Calculated properties

When Ca on Ga's site next to Zr on Ga's site in beta-Ga2O3 (space group C2/m) (charge +1, spin 1/2, on the Ga site with 6 O at a mean 2.00 Å and the Ga site with 6 O at a mean 2.00 Å, about C1 symmetry, nucleus: Ga with 6 O at 1.93 to 2.07 Å, 2.07 Å from the atom with the most spin) is calculated with DFT-HSE06, the nuclear quadrupole coupling constant (NQCC) of gallium-69 is 15.0 MHz, the ηQ is 0.63, the site spin magnetisation (Voronoi-cell integration) is -0.005 electrons, the Ns↑ − Ns↓ in the atom's PAW sphere is -0.003 electrons and the PAW-sphere p spin population of the atom is -0.005 electrons.

We ran DFT-PBEsol on the band of the skeletal bend at CH bonded to two C and Co (the higher in wavenumber of 2 such; 2 modes per cell) at the reacting site after the step aniline → NHPh* + H* (aniline dissociates at a bond to H) on bare Co(0001) (0.8 nm² cell) (remark: such values missed their lab check in r2SCAN+rVV10; the product may have lower forms) and found that its ω_harm (intensity-weighted mean) is 572 cm^-1.

We ran DFT-r2SCAN on an In atom (bonded to 5 O; to 6 O without the defect; 2.36 Å from the defect) at interstitial H (charge -1; as a hydroxyl; nearest metals In at 2.4 Å, Ga at 2.4 Å, In at 2.6 Å, In at 2.6 Å and In at 3.1 Å) in a-In-Ga-O (cation ratio In:Ga = 2:1) (remark: such values missed their lab check, which had only other elements; a learned potential made the glass; metals trap two of the electrons, and in HSE06 such forms are almost never as stable as charge +1; includes a lasting rearrangement of the glass; the sign means little, as η is near 1) and found that its QCC C_Q for In-115 is 152 MHz and its asymmetry parameter η of the electric field gradient tensor is 0.93.

We ran DFT-HSE06 on the (Ga(Si)–V(Si)) defect complex in 4H-SiC (space group P6₃mc, No. 186) (on the hexagonal site of Si and the hexagonal site of Si, net spin 1 μB at charge 0 and 2 μB at charge -1, in a metastable form at charge -1) (remark: the same atoms are lower as another defect; may be a broken-symmetry spin state; the spin is unsure; the pair isn't bound at some charges; such energies were too low in their lab check) and found that its Eem for electron capture at q = 0 (vertical, if radiative) is 2.08 eV, its vertical photoionisation energy for electron release from charge state -1 is 2.68 eV, its vertical emission energy for radiative hole capture at charge state -1 is 0.46 eV and its vertical absorption energy for exciting a valence band electron to the defect at charge 0 is 1.06 eV.

When a rearranged surface-fluorinated m-HfO₂(1̄11) slab bearing F, with HF adsorbed at an areal density of 0.8 nm⁻² (1.31 nm² cell) is calculated with RPBE//r²SCAN+rVV10 (remark: a rebuilt layer, which a real surface needn't reach), the vacuum-level shift ΔE_vac from the unmodified surface, with the slab-interior potential as reference is -0.35 eV.

We ran RPBE on nitrogen diffusing along a symmetric Σ3 (112)[11̄0] tilt grain boundary in BCC tungsten (remark: the same calculation in r2SCAN missed its lab check) and found that its activation energy Q for diffusion parallel to [11̄0], incl. any defect formation is 1.71 eV, its activation energy Q for diffusion parallel to [111̄], incl. any defect formation is 1.87 eV, its activation energy in the easiest direction minus the bulk value is 1.03 eV and its effective boundary activation energy with segregation, Qgb + E_seg, minus the bulk activation energy (lowest-Q direction) is -0.65 eV.

We ran r²SCAN+rVV10 on the etch step (*Si)Si(OH)3 + H2O(g) → *SiH + Si(OH)4(g) (H2O breaking the last Si-Si back bond; once the site has reacted with 2 H2O) on (110) surface of silicon with every outermost atom terminated by a single hydrogen atom (1.25 nm² cell) (remark: may include the relief of strain in an etched pit) and found that its zero-point contribution to ΔE_rxn from separated reactants to separated products is -0.01 eV.

When TiF₄/SiHCl₃/H₂ thermal ALD of Ti₅Si₃ (dosed in that order) on Si/Ti-terminated Ti₅Si₃(0001) (doses: 10 Pa for 2 s then 100 Pa for 10 s then 100 Pa for 10 s, with 5 s purges) is calculated with a mean-field microkinetic model on r²SCAN+rVV10//rev-vdW-DF2 (worse than guessing on published processes) (remark: this model missed its lab check; some by-products' volatility is assumed; no growth of Ti5Si3, with solid TiCl3 favoured; that may be false, as this functional puts deposition too far uphill), the net Si atom uptake per ALD cycle at 100 °C is 0.00 atoms/nm² and the net Ti atom uptake per ALD cycle at 100 °C is 0.00 atoms/nm².

We ran RPBE on diffusion of the interstitial N along the coincidence interface of Al-terminated θ-CuAl2(001) with N-terminated WC-type TaN(0001) (matched at 3:15 surface cells, rotated by 15°, TaN strained by 0.1% and -3.7%) (remark: the same calculation in r2SCAN missed its lab check; an idealized interface; some host atoms leave their sites in the lowest form) and found that its diffusion barrier along [010] is 1.55 eV, its diffusion barrier along [1̄00] is 1.55 eV, its minimum migration barrier over directions, relative to the bulk value is 0.05 eV and its migration barrier in the easiest direction minus the bulk's, plus the segregation energy is -0.16 eV.

We ran DD-r²SCAN on a Cl(O) center in monoclinic ZrO₂ (on the O site with 3 Zr neighbours at a mean 2.09 Å, net spin 0 μB at charge +1 and 1 μB at charge 0) (remark: the host also self-traps holes; such values missed their lab check) and found that its free-to-bound emission linewidth at 0 K (hole capture in charge state 0) is 0.55 eV.

When an O atom (bonded to 1 Ga and 3 Zn at 1.83 to 2.46 Å) in amorphous In-Ga-Zn oxide (In:Ga:Zn = 1:1:4) (defect-free, quenched sample 6) is calculated with DFT-r2SCAN (remark: such values missed their lab check; a learned potential made the glass), the ¹⁷O C_Q is 4.26 MHz and the asymmetry parameter η of the electric field gradient tensor is 0.30.

We ran r²SCAN-D4/SMD//B3LYP-D4 on the aqueous cleavage of the In-O bond of In(OH)2(H2O)-OZn(OH)(H2O)2 (a cluster model of an oxide of In, Ga, Zn or Sn, such as IGZO or ITO) by HCl (3 further explicit waters, etchant at 1 mol/L, its parts already together, an alternative to the lowest path found, a path on which the metal first binds the new group) (remark: this method missed its lab check; the metal has fewer neighbors than in many solids, so may react far more easily than its film; the metal may hold too few waters; ωB97M-V's barriers on metals are below measured ones; forms with a further bridge, which can be much lower, were left out) and found that its activation free energy at 25 °C (largest rise from the reactants or any earlier minimum) is 39.9 kJ mol⁻¹.

When the (Ti(Hf)–Y(Zr)) defect complex in ordered Hf₀.₅Zr₀.₅O₂ (space group Pc, No. 7) (polar orthorhombic phase, Hf and Zr in alternate (001) planes, charge 0, spin 1/2, about C1 symmetry, nucleus: O with 2 Hf at 2.07 to 2.12 Å, 1 Zr at 2.21 Å and 1 Y at 3.02 Å, 2.78 Å from the atom with the most spin) is calculated with PBEsol on HSE06 geometries (remark: a lower, rearranged state exists), the a_iso(¹⁷O) is -4.01 MHz, the axial component of the ¹⁷O hyperfine tensor, (A∥ − A_iso)/2 is -7.43 MHz, the CQ(¹⁷O) is 0.74 MHz and the site spin magnetisation (Voronoi-cell integration) is 0.047 electrons.

We ran r²SCAN+rVV10 on acetylacetone (enol) adsorbed on bare α-Al2O3(1-102) (coverage 0.82 per nm², intact) (remark: at best metastable, as a reacted form is lower in r2SCAN+rVV10) and found that its deformation energy of the surface is 0.31 eV, its adsorbate deformation energy is 0.18 eV, its adsorbate-surface interaction energy relative to the deformed fragments is -2.63 eV and its non-local dispersion part of the adsorption energy is -0.52 eV.

When Rh_i in a-SiBCN:H (8% H) (charge +1, mean over cells) is calculated with HSE06 on r²SCAN geometries (remark: not checked against measurements; the glass is a bond-switching model; the guest binds to a flaw of the glass in some cells; charge or spin leaves the guest in some cells; a saddle is unconfirmed), the Em for migration 10 Å away from the lowest-energy site is 3.24 eV.

We ran DFT-r2SCAN on O interstitial at an a-type TED in Al1 N1 (space group P6₃mc, No. 186) (Burgers vector 1/3⟨11-20⟩, line along [0001], glide plane (1-100), core structure: 4 ring, one defect per 10.0 Å of line) (remark: this method missed its lab check in Si; the clean core has a lower form, which was corrected for; the core shifts or is rebuilt, so it depends on the defects' spacing) and found that its Eb to the dislocation (Eb > 0 attractive), EF at midgap, q_core = -1, q_bulk = 0 is 5.16 eV, its Eb to the dislocation (q = +1, Eb > 0 attractive) is 5.26 eV, its Eb to the dislocation (q = 0, Eb > 0 attractive) is 4.48 eV and its Eb to the dislocation (q = -1, Eb > 0 attractive) is 5.84 eV.

We ran DFT-r2SCAN on missing O atom with N added, near the boundary of amorphous SiO₂ on amorphous InGaZnO₄ (5.6 Å into the amorphous SiO2 from interface 1) (remark: one site in one model; a metastable level in HSE06; the same calculation in HSE06 missed its lab check) and found that its (+2/+1) charge transition level above the VBM of amorphous InGaZnO₄ is 0.73 eV and its (+1/0) charge transition level above the VBM of amorphous InGaZnO₄ is 0.03 eV.

When an Al atom (bonded to 1 H at 1.61 Å and 3 O at 1.72 to 1.83 Å; bonded to the added H; 2.4 Å into the amorphous Al2O3 from the interface) at an O vacancy with added 2 H (charge 0; 0.8 Å into the amorphous Al2O3 from the interface) in a stack of a-Al₂O₃ on a-SiO₂ is calculated with r²SCAN ΔSCF on HSE06 geometries (remark: atoms' shifts narrowly missed their lab check; one small model of the interface; the frozen core made Al's shifts 12% off in test molecules), the Al 2p chemical shift relative to the same atom in the absence of the defect is 0.51 eV.

We ran DFT-PBEsol on a single Ti atom adsorbed on Pt(100) (remark: the same calculation in r2SCAN+rVV10 missed its lab check on barriers; the adatom is metastable, as it's lower once it enters or rearranges the surface) and found that its adatom migration barrier for hopping in the most favourable direction is 1.373 eV and its barrier for replacement of a surface-layer atom by the adatom (exchange process) is 0.634 eV.

We ran ωB97M-V/SMD//B3LYP-D4 on the aqueous cleavage of the Ge-H bond of Ge(GeH3)3-H (a cluster model of germanium) by HF with H3O⁺ (3 further explicit waters, etchant at 1 mol/L, its parts already together, direct path with no adduct) (remark: this method missed its lab check) and found that its electronic energy ΔE of the prereaction complex referenced to the free reactants is -28.4 kJ mol⁻¹, its TS ΔEel vs. isolated reactants (Ge-F forming, Ge-H breaking, 3 H transfers) is 78.4 kJ mol⁻¹ and its electronic energy change from the isolated reactants to the product complex is -29.3 kJ mol⁻¹.

We ran HSE06 on r²SCAN geometries on an O atom (bonded to 2 Ga and 2 Zn at 1.84 to 2.14 Å) in InGaZnO₄ (amorphous, quench rate = 3 K/ps) (defect-free, quenched sample 6) (remark: such values missed their lab check; a learned potential made the glass; the sign means little, as η is near 1) and found that its ¹⁷O C_Q is -1.97 MHz.

When an ordered monolayer of the phosphonic acid C11H26NO3P (R-PO(OH)2 → RPO3H* + ½ H2, R = 11-aminoundecyl) on clean Cu(100) (5.26 molecules per nm², 2 per cell) is calculated with r²SCAN+rVV10 on rev-vdW-DF2 geometries (remark: not checked against measurements), the bare-surface work function Φ0 is 4.66 eV.

When an adlayer of Cp on Al/Cu-terminated θ-CuAl2(101) (1.41 nm² cell) is calculated with rev-vdW-DF2, the Φ at 0.7 adsorbates per nm² is 4.35 eV, the mean Bader charge per adsorbate at 0.7 per nm² is -0.61 e, the Φ at 1.4 adsorbates per nm² is 4.21 eV, the mean Bader charge per adsorbate at 1.4 per nm² is -0.64 e, the Φ at 2.1 adsorbates per nm² is 4.10 eV and the mean Bader charge per adsorbate at 2.1 per nm² is -0.65 e.

When a hydroxyl's O at interstitial H (charge +1) in a-In-Zn-O (cation ratio In:Zn = 1:2) is calculated with r²SCAN ΔSCF (remark: a learned potential made the glass; without the cell's charged background, about 0.2 eV higher per unit of positive charge; some sites aren't minima in HSE06; some sites include a lasting rearrangement of the glass), the average O 1s binding energy shift of 27 sites with respect to the O average in the defect-free film is 1.56 eV, the O 1s core-level shift (CLS) from the mean O 1s BE of the defect-free film, minimum across 27 sites is 0.76 eV, the highest of 27 site-resolved oxygen 1s binding-energy shifts, with the oxygen mean in the defect-free film taken as zero is 2.34 eV, the mean O 1s binding energy of the 3 sites bound to 2 In minus that of all O atoms in the defect-free film is 1.02 eV, the mean O 1s binding-energy shift of the 6 sites coordinated by 2 In and 1 Zn, referenced to the mean for O in the defect-free film is 1.58 eV and the mean O 1s binding-energy shift of the 9 sites coordinated by 1 In and 2 Zn, referenced to the mean for O in the defect-free film is 1.72 eV.

When lithium and indium co-doped zinc blende ZnO, 16.7 at.% Li and 16.7 at.% In on the cation sublattice (stress-free, one quasi-random Zn32Li8In8O48 cell) is calculated with DFT (LDA) (remark: the same calculation in HSE06 missed its lab check), the calculated bandgap (counting any defect levels) is 0.59 eV.

When a 5-atom Sb cluster on bare TiC(100) (lowest form found, unreacted with the surface) is calculated with r²SCAN+rVV10 (remark: this method missed its lab check), the Eb/n relative to isolated adatoms (positive = attractive) is 0.54 eV, the dissociation energy for loss of one atom as an isolated adatom is 0.34 eV, the average energy per atom needed to remove all atoms of the cluster from the surface to vacuum as free atoms is 3.24 eV and the energy to split into supported clusters of 3 and 2 atoms is -0.03 eV.

When N2O adsorbed on Mo(110) precovered with 2.3 acac per nm² (1.75 nm² cell, acac: acetylacetonate) is calculated with rev-vdW-DF2 (remark: the layer rearranges into a higher form than its reference, and a lower one may exist; an adsorbed state may be short-lived; it may split as it lands; the layer has a lower arrangement that the search missed), the net Bader charge of the adsorbate is -1.68 e, the work-function difference between the surface with and without the adsorbate is 0.10 eV and the ω_max of the adsorbate (harmonic) is 992 cm^-1.

When a Zn atom (bonded to 4 O at 1.88 to 2.13 Å) in amorphous InGaZnO_x (In/Ga/Zn molar ratio 1/3/6) (defect-free, quenched sample 6) is calculated with DFT-r2SCAN (remark: such values missed their lab check; a learned potential made the glass), the C_Q (e²qQ/h) of ⁶⁷Zn is 31.5 MHz and the asymmetry parameter η of the electric field gradient tensor is 0.70.

When the aqueous cleavage of the Si-O bond of Si(OSiH3)2(CH3)-OSiH3 (a cluster model of a low-k organosilicate) by water (helped by F⁻) (3 further explicit waters, etchant at 1 mol/L, associative path) is calculated with ωB97M-V/SMD//B3LYP-D4 (remark: this method missed its lab check; the change with temperature is unreliable), the log10(k_Eyring/s⁻¹) per bond at 80 °C with 1 mol/L etchant is -2.9.

We ran r²SCAN molecular dynamics on the Si primary knock-on atom (PKA) in N4 Si3 (β-Si3N4 structure, bonded to 4 N, 182-atom cell at 0 K, kicked about 3° off [0001], 31° from pointing at a bonded neighbour, on a line that passes 0.1 Å from the Si atom 2.9 Å ahead, one trajectory after a recoil of 106 eV) and found that its distance between the recoiling atom and its original site 36.84 fs into the recoil is 2.66 Å, its distance between the recoiling atom and its original site 55.32 fs into the recoil is 2.36 Å, its distance between the recoiling atom and its original site 83.38 fs into the recoil is 1.83 Å, its distance between the recoiling atom and its original site 123.72 fs into the recoil is 1.11 Å, its distance between the recoiling atom and its original site 183.8 fs into the recoil is 0.85 Å and its distance between the recoiling atom and its original site 276.33 fs into the recoil is 0.18 Å.

We ran DFT-r2SCAN on HfO₂ (polar orthorhombic, No. 29) doped with La and Nb on 6.25% and 6.25% of the cation sites respectively (clamped to the polar phase's (001) plane at +2% biaxial strain, in its own lowest orientation, one quasi-random Hf28La2Nb2O64 cell) (remark: not checked against measurements) and found that its film energy relative to the polar orthorhombic phase (Pca2_1) film is -11.4 meV per formula unit.

We ran LAK on r²SCAN geometries on a Ga atom (bonded to 4 O; 3.65 Å from the defect) at an O vacancy (charge +2; the missing O was bonded to 2 Ga and 2 Zn; nearest metals Ga at 2.1 Å, Ga at 2.3 Å, Zn at 2.4 Å, Zn at 2.7 Å and Ga at 3.6 Å) in a-Ga-Zn-O (cation ratio Ga:Zn = 2:1) (remark: such values missed their lab check; a learned potential made the glass) and found that its ⁷¹Ga quadrupolar coupling constant C_Q is 14.5 MHz.